DFT-PBEsol run on orthorhombic MoTlOF2 (Imma, No. 74), Imma order finished: density of states within about 0.4 eV of the Fermi level = 0.455 states/eV per atom, energy relative to the P4/mmm order = -61.42 meV/atom